{"compound": "orthorhombic LaZn2GaAl (100) surface", "space_group": "Imm2", "system": "10.5 Å film", "method": "r2SCAN meta-GGA", "specific surface energy [J/m²]": 1.29}
{"compound": "cubic ordered ZnTe0.25S0.75", "space_group": "P-43m", "method": "DFT (PBEsol)", "volume per atom [Å3/atom]": 21.3}